Within LAK on r2SCAN geometries, an H atom (neighbours In at 1.90 Å (which has 5 O), Zn at 2.12 Å (4 O), Ga at 2.14 Å (4 O); nearest O at 2.50 and 2.52 Å) at interstitial H (charge -1; as H on metal; nearest metals In at 1.9 Å, Zn at 2.1 Å, Ga at 2.1 Å, Zn at 2.3 Å and In at 3.1 Å) in non-crystalline InGaZnO4 (remark: such values missed their lab check, which had only other elements; a learned potential made the glass; usually not the lowest form at this charge) is found to have a C_Q (e²qQ/h) of ²H of 0.036 MHz and an EFG asymmetry parameter η of 0.33.
Within rev-vdW-DF2, a (10-11)-oriented WAl5 surface (space group P6_322, #182) (outer planes as cut: Al/Al/Al/Al at depths of 0.0/0.3/0.6/1.0 Å, number 1 by rising energy of 3 such terminations, which differ deeper down) (remark: not checked against measurements) is found to have a work function Φ of 4.74 eV.
gaseous Si(O)MeCl (name: chloro(methyl)oxosilicon) was studied in CCSD(T)//ωB97X-D3(BJ) (remark: not checked against measurements), where its vertical ionization potential equals 10.78 eV, its adiabatic ionization potential equals 10.22 eV, its AEA equals 1.04 eV and its VDE of the anion equals 2.13 eV.
the 180° domain wall on the (11-20) plane in wurtzite AlP (armchair IDB) was studied in LDA on r2SCAN+rVV10 geometries (remark: not checked against measurements), where its domain wall formation energy per unit area equals 244.6 mJ/m² and its activation energy per unit area for moving the entire domain wall one step equals 236.8 mJ/m².
gaseous InH3(NCMe) (NCMe: acetonitrile) was studied in PBE0-D3(BJ), where its In-H internuclear separation (center-ligand) equals 1.733 Å, its In-N internuclear separation (center-ligand) equals 2.409 Å, its intrinsic atomic orbital partial charge on the central indium equals 0.42 e and its net atomic charge of the central indium atom by Bader partitioning equals 1.15 e.
wurtzite-type ZnO containing Sc at 4.17% of cation sites and charge-balancing cation vacancies at 2.08% of cation sites (relaxed lattice parameters and positions (zero stress), one Zn45Sc2O48 SQS, no configurational averaging) was studied in HSE06 (remark: this method missed its lab check), where its computed band-gap energy (counting any defect levels) equals 2.35 eV.
Within RPA+rSE@PBEsol//r2SCAN+rVV10, HF adsorbed on α-cristobalite SiO2(101) with 4.9 single silanols per nm² (coverage 0.61 per nm², intact) (remark: not checked against measurements) is found to have a ΔE_ads (negative means binding) of -0.65 eV.
C on N's site next to a vacancy of Al in wurtzite AlN (space group P63mc) (charge -1, spin 1/2, about Cs symmetry, nucleus: N with 3 Al at 1.80 to 1.83 Å, 3.44 Å from the atom with the most spin, mean of 2 alike) was studied in PBEsol on HSE06 geometries (remark: this charge is never the stable one), where its isotropic ¹⁴N hfcc equals 4.10 MHz, its dipolar hyperfine coupling T of ¹⁴N (A∥ = A_iso + 2T) equals 4.43 MHz, its ¹⁴N nuclear quadrupole coupling constant equals 1.09 MHz and its site spin magnetisation (Voronoi-cell integration) equals 0.097 electrons.
A Si atom (bonded to 4 O at 1.60 to 1.64 Å; 5.9 Å into the amorphous HfSiO4 from the interface) in a stack of HfSiO4 on Si(001) was studied in PBEsol ΔSCF on HSE06 geometries (remark: atoms' shifts narrowly missed their lab check; one small model of the interface; the frozen core made Si's shifts 12% too large in test molecules; includes this model's interface dipole), where its Si 2p CLS vs. mean BE inside the Si equals 3.10 eV, its initial-state component of the Si 2p chemical shift from the mean peak position inside the silicon equals 1.10 eV and its Si 2p final-state shift vs. the mean BE inside the Si layer equals 2.00 eV.
the gas-phase reaction MgCpPh → MgCp + Ph was studied in PBE0-D3(BJ) (remark: not checked against measurements), where its DH_298 (bond dissociation enthalpy) equals 292.3 kJ/mol and its entropy of reaction, ΔS_rxn (T = 298 K, P = 1 bar) equals 145 J/(mol K).
A Si atom (bonded to 3 Si at 2.35 to 2.40 Å; 0.0 Å from the defect's centre; 0.4 Å into the Si from the interface) at a Si dangling bond (backed by three Si, a model of the Pb1 centre) (charge -1; 0.4 Å into the Si from the interface) in a stack of SiO2 on Si(001) was studied in PBEsol ΔSCF on HSE06 geometries (remark: atoms' shifts narrowly missed their lab check; one small model of the interface; the frozen core made Si's shifts 12% too large in test molecules), where its Si 2p core-level shift (CLS) referenced to the same atom in the defect-free cell equals -1.47 eV, its Si 2p binding-energy shift excluding final-state screening, vs. the same atom with no defect equals -1.20 eV and its screening part of the defect-induced Si 2p core-level shift (same atom, with vs. without the defect) equals -0.27 eV.
A Zn atom (bonded to 4 O; 3.74 Å from the defect) at interstitial H (charge -1; as a hydroxyl; nearest metals Ga at 2.3 Å, Ga at 2.5 Å, Ga at 2.6 Å, Zn at 3.1 Å and Zn at 3.1 Å) in amorphous Ga-Zn-O with Ga:Zn = 1:2 was studied in HSE06 on r2SCAN geometries (remark: such values missed their lab check; a learned potential made the glass; metals trap two of the electrons, and in HSE06 such forms are almost never as stable as charge +1), where its C_Q (e²qQ/h) of ⁶⁷Zn equals 14.3 MHz.